r²SCAN predicts that TiPd3In2 (P-3m1) has a net magnetic moment μ of 0.00 μ_B/atom.
r2SCAN+rVV10 with independent particles and HSE06's gap, where absorption reaches 1 per μm gives NbOBrCl (C2) (gap: HSE06, wavelength: 589, thickness: 500) (remark: by direct transitions alone, 0.27 eV above the indirect gap) an E(α = 1 μm⁻¹) of 2.07 eV.
Boltzmann equation in r2SCAN+D4 gives 1T-hafnium disulfide a r2SCAN BTE lattice thermal conductivity at room temperature, averaged over x, y and z of 13.13 W/mK.
Experimentally, RhAs2 (P21/c) has an optical gap of 1.15 eV (powder, 298 K, diffuse reflectance). HSE gives rhodium diarsenide (RhAs2) (P21/c) a calculated VBM–CBM gap of 0.73 eV.
r2SCAN+rVV10 predicts that RbBrF2 (R-3m) has a net magnetic moment μ of 0.00 μ_B/atom.
r²SCAN predicts that SrPdBi (Pnma) has an average volume per atom of 26.5 Å³/atom.
r²SCAN predicts that Pd2Ga (Pnma) has a width of the photon-energy range with indefinite permittivity of 0.00 eV, a chroma of 7, a lightness index L* of 82, an a* of 1, a CIELAB b* of 7 and a minimum plasma frequency over polarization directions of 3.53 eV.
PBEsol, for the best-conducting or the mean polarisation predicts that YZrNbN3 (P3m1) (wavelength: 633, thickness: 10) has a lowest plasmon energy for the most conductive or the average polarisation of 14.22 eV.
r²SCAN predicts that V4OsSi3 (P-4m2) has an E_f of -0.47 eV atom⁻¹.
GGA-PBE predicts that InIrSe (Pmn21) has an average volume per atom of 20.4 Å³/atom.
r²SCAN predicts that NaBa2AgH6 (P4/mmm) has a highest hole effective mass in any crystal direction of 0.86 m_e, a hole density-of-states effective mass of 0.33 m_e, an energy separation to the next band at the valence band maximum of 0.91 eV and a smallest separation ΔE_min to the next band for near-edge hole states of 0.81 eV.
isotropic Eliashberg theory in PBEsol predicts that Ti2Be (I4/mcm) has a superconducting T_c within the isotropic approximation to Eliashberg theory of 0.1 K.